Within DFT (r2SCAN), Ca3ScAlSb4 in C2 is found to have an E_form of -1.0 eV/atom.
Within DFT (r2SCAN), Hf12Zr3CrC16 in Im-3m is found to have an E_form of -1.0 eV/atom.
Sc2ZnAl3 in Fmmm was studied in DFT (r2SCAN), where its E_form equals -0.5 eV/atom.
Within DFT (r2SCAN), Nb2MoO6 in P42/mnm is found to have an E_form of -2.6 eV/atom.
Within r2SCAN+U, α-MnMoO4-type chromium orthovanadate is found to have an E_form of -2.4 eV/atom.
Fe4S3 in R3c was studied in r2SCAN+rVV10, where its E_form equals -0.4 eV/atom.
NbFeSn in F-43m was studied in DFT (r2SCAN), where its E_form equals 0.0 eV/atom.
Within r2SCAN+rVV10, La2Mg2Te5 in Pmc21 is found to have an E_form of -1.5 eV/atom.
Al4Si3 in P4/mmm was studied in DFT (r2SCAN), where its E_form equals 0.3 eV/atom.
Within DFT (r2SCAN), Lu6Mo2Fe9Al in P-3m1 is found to have an E_form of -0.1 eV/atom.
Within r2SCAN+rVV10, Ba2Sb in I4/mmm is found to have an E_form of -1.1 eV/atom.
Within DFT (r2SCAN), strontium dibromide in P42/mnm is found to have an E_form of -2.4 eV/atom. As measured, SrBr2 (α, P4/n) has a formation enthalpy of -718 kJ/mol (298 K).